{"formula": "Rb3K2AgSb2", "sg": "R-3m", "case": "(11-20) surface, 9.1 Å film", "xc": "r2SCAN", "CBM depth below vacuum [eV]": 2.41}
{"formula": "Na2UO4", "sg": "Pbam", "case": "(100) surface, 14.2 Å film", "xc": "PBEsol", "CBM depth below vacuum [eV]": 4.01}
{"formula": "Cs2AgCl(001) surface", "sg": "Cmcm", "case": "film 4.9 angstroms in thickness", "xc": "PBEsol", "CBM depth below vacuum [eV]": 1.84}
{"formula": "ordered W0.5Mo0.5Te0.5SSe0.5", "case": "atomically thin sheet", "xc": "rev-vdW-DF2", "remark": "doubtful", "CBM depth below vacuum [eV]": 4.77}
{"formula": "SiC", "sg": "R3m", "case": "sheet, 1 layer", "xc": "TASK", "CBM depth below vacuum [eV]": 1.77, "experiment": "SiC (α (hexagonal), P63mc): electron affinity 3.3 eV"}
{"formula": "BiSb3Se4Te2", "sg": "Cm", "case": "atomically thin sheet, 1L nanosheet", "xc": "r2SCAN+rVV10", "CBM depth below vacuum [eV]": 4.66}
{"formula": "ordered In0.25Al0.75Sb(010) surface", "sg": "Cm", "case": "film 8.9 angstroms in thickness", "xc": "LDA", "CBM depth below vacuum [eV]": 4.06}
{"formula": "YInSe3(100) surface", "sg": "P2_1/m", "case": "film 7.0 angstroms in thickness", "xc": "r2SCAN", "CBM depth below vacuum [eV]": 3.65}